DFT results

| Formula | Symmetry | Case | Functional | Remark | Result |
|---|---|---|---|---|---|
| Cd2Pb2SnSe5 | I4/mmm | at 4 GPa | DFT-r2SCAN | - | volume 24.9 Å³/atom |
| Fe7Ni | Fm-3m, cubic | - | OFR2 | not the ground state; doubtful: it includes the strain energy of another functional's geometry | energy of formation 0.14 eV/atom |
| Ni5Sn | R32 | spins alternating (10-10) planes | DFT-PBEsol | - | density of states within about 0.4 eV of the Fermi level 1.525 states/eV per atom; largest spin moment on one atom 0.000 μB; energy relative to the ferromagnetic start 0.20 meV per Ni atom |
| Cd3PbTe4 | Pm-3m, cubic | - | DFT (LDA) | - | volume 28.1 Å³/atom |
| NiCuAl2 | P4/mmm, tetragonal | +2% biaxial strain in the (001) plane, other dimensions held | PET-OMAD-S (machine-learned potential) | - | energy relative to the unstrained cell 8.255 meV/atom; mean in-plane stress, positive in tension 5.146 GPa |
| PtNb2S4Se2 | C2/m | - | rVV10 | - | density of states within about 0.2 eV of the Fermi level 0.189 states/eV per atom |
| Ca2ZnSn2 | C2/m, monoclinic | - | DFT-HSE06 | - | energy of formation -0.57 eV/atom |
| HfTi2MoC2N2 | C2 | C2 order | DFT-PBEsol | - | energy of formation -1.14 eV/atom |